Computed values

The boron-zinc pair (B_Ga–Zn_Ga) in GaN (charge 0, spin 1/2, about C1 symmetry, nucleus: N with 3 Ga at 1.93 to 1.94 Å, with the most spin) was studied in DD-PBE0 on HSE06 geometries, where its ¹⁴N Fermi contact hyperfine constant equals 28.8 MHz, its ¹⁴N dipolar HFCC A_dip (A∥ = A_iso + 2A_dip) equals 36.9 MHz, its e²Qq/h (¹⁴N) equals 4.35 MHz and its Voronoi atomic spin population ρ equals 0.804 electrons.